Q: What does r2SCAN give for orthorhombic Ga2InLaPt [F222]?
A: The computed band gap is 0.00 eV.

Task: estimate the LDA result for Mo2PtNi [Pmmm].
Answer: transverse speed of sound in a polycrystal 2.993 km/s and elastic Debye temperature 418.3 K

Task: estimate the HSE06 result for LaZrSi3 [P63/mmc].
Answer: density of states within about 0.2 eV of the Fermi level 0.194 states/eV per atom

Q: What does CAM-B3LYP+SOC give for rhombohedral CF2Sc2 [R-3m]?
A: The computed band gap is 4.59 eV.

Task: estimate the r2SCAN result for hexagonal MoRu3 [P6_3/mmc].
Answer: density of states within about 0.2 eV of the Fermi level 0.915 states/eV per atom

Task: estimate the r2SCAN result for orthorhombic Al2As3In [Pmn2_1].
Answer: computed band gap 1.36 eV

Task: estimate the HSE06 result for L12 Pd3Pt (biaxially strained by -2% in the (001) plane) (remark: without LO-TO splitting).
Answer: highest zone-center phonon frequency 227 cm-1

Task: estimate the vdW-DF2 result for rhombohedral AlSr2Zn [R3m].
Answer: computed band gap 0.00 eV

Task: estimate the LDA result for rhombohedral F6NiRh [R-3] (biaxially strained by -2.4% in the (0001) plane).
Answer: net magnetic moment 0.31 μB/atom

Q: What does PBEsol give for HfZr2N [Immm]?
A: The lowest optical phonon at the zone centre (negative if imaginary) is 129.9 cm⁻¹.

Q: What does r2SCAN give for hexagonal molybdenum dinitride [P-6m2] ((0001) in-plane biaxial strain of -3%, no out-of-plane cell relaxation)?
A: The mean distance to the nearest neighbour is 1.602 Å, the shortest distance from Mo to its first shell of neighbours is 2.055 Å and the longest distance from Mo to its first shell of neighbours is 2.055 Å.

Task: estimate the HSE06 result for triclinic Ga2SSeTe2Zn [P1].
Answer: computed smallest direct gap 1.868 eV